Simulation summary

We ran r2SCAN+rVV10 with HSE06 band edges on Pbcn AlTaO4(010) on P3221 SiO2(01-11) and found that its ΔEv (AlTaO4 relative to SiO2) is 0.0860 eV and its ΔEc (AlTaO4 relative to SiO2) is -2.80 eV.

When Sc3InO (Pm-3m) is calculated with DFT (r2SCAN), the energy released on reaction with solid magnesium is 0.00 eV per Mg atom and the weight gain in the first step of magnesium uptake is 0.0 %.

When face-centered cubic Ag(111) on top of tetragonal CaMoO4(101) is calculated with r2SCAN+rVV10 with HSE06 band edges (remark: this method failed a lab check: a barrier's change between two metals on one substrate), the electron Schottky barrier is 1.43 eV and the hole Schottky barrier is 3.39 eV.

When orthorhombic Pd7Se4(100) on top of monoclinic TiS3(101), coincidence cell 2 is calculated with r2SCAN+rVV10 with HSE06 band edges (remark: this method failed a lab check: a barrier's change between two metals on one substrate), the electron Schottky barrier is 0.439 eV and the hole Schottky barrier is 0.647 eV.

When the YLuO3/SrZrO3 heterojunction, pseudomorphic on BaSn0.5Ti0.5O3(001) is calculated with a dielectric-dependent hybrid + SOC (remark: this method failed a lab check: barrier for electrons), the ΔEc (SrZrO3 relative to YLuO3) is -1.41 eV.

When a vertical CaFI/ZrSe2 heterostructure of monolayers is calculated with r2SCAN+rVV10, the interfacial binding energy (Eb) is 11.1 meV/Å², the vertical distance between the layers is 3.64 angstrom and the interlayer dipole step is -0.102 eV.

When rhombohedral Sb2TeSe2(0001)/monoclinic SrAl4O7(100) is calculated with r2SCAN+rVV10 with HSE06 band edges, the ΔEv (Sb2TeSe2 relative to SrAl4O7) is 1.64 eV and the ΔEc (Sb2TeSe2 relative to SrAl4O7) is -3.45 eV.

We ran r2SCAN+rVV10 with HSE06 band edges on P63/mmc SrCuAs(10-10) on P63/mmc MoTe2(0001) and found that its ΔEv (SrCuAs relative to MoTe2) is 1.10 eV and its ΔEc (SrCuAs relative to MoTe2) is 0.417 eV.

We ran r2SCAN+rVV10 with HSE06 band edges on orthorhombic NiSi(011) on top of orthorhombic KAs(001) (remark: this method failed a lab check: a barrier's change between two metals on one substrate) and found that its electron Schottky barrier is 0.436 eV and its hole Schottky barrier is 0.910 eV.

When a-Ta0.8Ba0.2O2.2 in contact with GaN is calculated with DFT (r2SCAN) (remark: a learned potential made the glass), the density of the insulating layer is 6.72 g/cm3 and the insulator's high-frequency relative permittivity ε∞ is 3.69.

When orthorhombic Bi2S3(100) on a double perovskite Ca3WO6(010) substrate is calculated with r2SCAN+rVV10, the work of separation W_sep is 0.626 J m⁻², the closest atomic contact across the interface is 2.18 angstrom and the dipole potential step across the interface is 0.112 eV.

We ran r2SCAN+rVV10 on Pnma NiSi(011) on Pmn21 Ag3PS4(110) (remark: this method failed a lab check: work of separation) and found that its work of separation W_sep is 1.25 J m⁻².

When fcc Pt(100) on a tetragonal BaO2(001) substrate is calculated with r2SCAN+rVV10 (remark: this method failed a lab check: work of separation), the work of separation W_sep is 1.12 J m⁻².

When La3MgBi5 (P6_3/mcm) is calculated with r2SCAN+rVV10, the modulus of rigidity (G) is 17 GPa and the Young's modulus is 46 GPa.

When P4/nmm AgLaOS(001) on Fd-3m Ge(100) is calculated with r2SCAN+rVV10, the closest atomic contact across the interface is 2.54 angstrom and the dipole potential step across the interface is -1.31 eV.

When orthorhombic SiS2(010) on a rhombohedral Al2O3(0001) substrate is calculated with r2SCAN+rVV10, the work of separation W_sep is 0.361 J m⁻², the closest atomic contact across the interface is 2.61 angstrom and the dipole potential step across the interface is -0.876 eV.

We ran r2SCAN+rVV10 with HSE06 band edges on rock-salt TbAs(100) on top of rhombohedral CuGaO2(01-12) (remark: this method failed a lab check: a barrier's change between two metals on one substrate; 4f levels left out) and found that its electron Schottky barrier is 0.510 eV and its hole Schottky barrier is 1.93 eV.

We ran r2SCAN+rVV10 with HSE06 band edges on α-In2Se3 monolayer (octahedral In down) in contact with Zr(0001) (remark: the sheet didn't stay whole; this method failed a lab check: a barrier's change between two contacts, against spectra) and found that its electron Schottky barrier is 0.651 eV and its hole Schottky barrier is 0.887 eV.

When CoRe/a-Al2O3 is calculated with DFT (r2SCAN) (remark: a learned potential made the glass; this method failed a lab check: effective work function on HfO₂), the effective metal work function is 4.43 eV.

We ran r2SCAN+rVV10 with HSE06 band edges on tetragonal Ga2Te5(100)/cubic Ge(111) and found that its ΔEv (Ga2Te5 relative to Ge) is -0.873 eV and its ΔEc (Ga2Te5 relative to Ge) is -0.0486 eV.

When NbGe2 (I4/mmm) is calculated with DFT (r2SCAN), the cell volume per atom is 16 Å³/atom.

We ran r2SCAN+rVV10 with HSE06 band edges on Au(111) on Al2O3(100) (β-gallia structure) and found that its electron Schottky barrier is 3.64 eV. Experimentally, Au on Al2O3 (amorphous) has a Schottky barrier for electrons of 4.1 eV (ALD film on (100) Si, not crystallized, internal photoemission).

We ran r2SCAN+rVV10 on Co(0001) on La2SiO5(−101) (X1 oxyorthosilicate structure) and found that its interface distance d_int is 1.76 angstrom.

We ran DFT (r2SCAN) on a-Si0.6Sc0.4O1.8 in contact with 4H-SiC (remark: a learned potential made the glass) and found that its density of the insulating layer is 2.68 g/cm3 and its insulator's high-frequency relative permittivity ε∞ is 2.72.